Calculated properties

Task: estimate the rigid-ion Morse (force field) result for θ-Al2O3 (+2% biaxial strain in the (001) plane).
Answer: frequency of the lowest Γ-point optical mode (negative values denote imaginary frequencies) 181.6 cm⁻¹

Q: What does MACE-MPA-0 (machine-learned potential) give for Ga2CS [R3m]?
A: The frequency of the lowest Γ-point optical mode (negative values denote imaginary frequencies) is 80.75 cm⁻¹.

Q: What does PET-OMAD-S+D3(BJ) (machine-learned potential) give for Sc2SeTe2 [R3m]?
A: The frequency of the lowest Γ-point optical mode (negative values denote imaginary frequencies) is 68.16 cm⁻¹.

Q: What does PBE give for the potassium sodium aluminum arsenide K2NaAlAs2 [Ibam]?
A: The frequency of the lowest Γ-point optical mode (negative values denote imaginary frequencies) is 73.94 cm⁻¹.

Task: estimate the GFN1-xTB (tight binding) result for Ti3V3C2N4 [C2/m].
Answer: frequency of the lowest Γ-point optical mode (negative values denote imaginary frequencies) 117.1 cm⁻¹

Task: estimate the EAM (force field) result for TiAlCu2 [P4mm] (remark: doubtful: it relaxed to a cell whose proportions differ from the given one's by over 8%).
Answer: frequency of the lowest Γ-point optical mode (negative values denote imaginary frequencies) 137.6 cm⁻¹

Q: What does PBEsol give for CuPt-ordered In0.5Ga0.5Sb [R3m] (+2% biaxial strain in the (0001) plane, other dimensions held)?
A: The frequency of the lowest Γ-point optical mode (negative values denote imaginary frequencies) is 36.83 cm⁻¹.

Task: estimate the MACE-MPA-0 (machine-learned potential) result for CaMoO2S [P4/mmm].
Answer: frequency of the lowest Γ-point optical mode (negative values denote imaginary frequencies) -219.5 cm⁻¹

Q: What does LDA give for the tantalum phosphide TaP [I41md]?
A: The frequency of the lowest Γ-point optical mode (negative values denote imaginary frequencies) is 144.3 cm⁻¹.

Q: What does EAM (force field) give for Fe2CoPd5 [P4/mmm]?
A: The frequency of the lowest Γ-point optical mode (negative values denote imaginary frequencies) is 82.17 cm⁻¹.

Task: estimate the PET-MAD-S 1.6 (machine-learned potential) result for ordered KCl0.75Br0.25 [R-3m].
Answer: frequency of the lowest Γ-point optical mode (negative values denote imaginary frequencies) 53.67 cm⁻¹

Task: estimate the MACE-MPA-0 (machine-learned potential) result for the magnesium zinc selenide Mg5ZnSe6 [C2/m].
Answer: frequency of the lowest Γ-point optical mode (negative values denote imaginary frequencies) 54.69 cm⁻¹

Task: estimate the vdW-DF-cx result for Al2NP [R3m] (+1.2% biaxial strain in the (0001) plane).
Answer: frequency of the lowest Γ-point optical mode (negative values denote imaginary frequencies) 146.8 cm⁻¹

Q: What does MACE-MPA-0 (machine-learned potential) give for RuCo3 intermetallic [Cmmm]?
A: The frequency of the lowest Γ-point optical mode (negative values denote imaginary frequencies) is 91.85 cm⁻¹.

Task: estimate the GFN1-xTB (tight binding) result for the ruthenium cobalt silicide RuCo3Si8 [C2/m].
Answer: frequency of the lowest Γ-point optical mode (negative values denote imaginary frequencies) -32.66 cm⁻¹

Task: estimate the LDA result for HfSSe [P3m1].
Answer: frequency of the lowest Γ-point optical mode (negative values denote imaginary frequencies) 110.1 cm⁻¹

Q: What does GFN1-xTB (tight binding) give for a nanosheet of ZrSSe?
A: The frequency of the lowest Γ-point optical mode (negative values denote imaginary frequencies) is 120.4 cm⁻¹.

Q: What does MACE-MPA-0 (machine-learned potential) give for Ge3ZrPtS7 [I4mm]?
A: The frequency of the lowest Γ-point optical mode (negative values denote imaginary frequencies) is -147.1 cm⁻¹.

Task: estimate the LDA result for Sc2Ge2S5 [P-3m1].
Answer: frequency of the lowest Γ-point optical mode (negative values denote imaginary frequencies) 35.76 cm⁻¹

Q: What does MACE-MPA-0 (machine-learned potential) give for the lanthanum yttrium lutetium oxide La2YLuO6 [Pm]?
A: The frequency of the lowest Γ-point optical mode (negative values denote imaginary frequencies) is 56.05 cm⁻¹.

Q: What does PET-OMat-S (machine-learned potential) give for the potassium lithium bromide KLiBr3 [R-3c]?
A: The frequency of the lowest Γ-point optical mode (negative values denote imaginary frequencies) is 27.08 cm⁻¹.

Q: What does MEAM (force field) give for hcp Mg [P63/mmc] (-1.5% biaxial strain in the (10-10) plane)?
A: The frequency of the lowest Γ-point optical mode (negative values denote imaginary frequencies) is 141.6 cm⁻¹.

Task: estimate the r2SCAN result for ordered Ga0.5Al0.5P [P3m1] (-1.6% uniaxial strain along [0001]).
Answer: frequency of the lowest Γ-point optical mode (negative values denote imaginary frequencies) 95.64 cm⁻¹

Q: What does PBEsol give for NaTl-type LiZn?
A: The frequency of the lowest Γ-point optical mode (negative values denote imaginary frequencies) is 150.2 cm⁻¹.